{"formula": "reaction C2* → 2 C* on Ru(0001) precovered with 11.8 F per nm²", "case": "1.02 nm² cell", "xc": "RPBE//rev-vdW-DF2", "remark": "not checked against measurements; the layer rearranges into a higher form than its reference, and a lower one may exist", "reaction energy for separately adsorbed reactants and products [eV]": 0.08}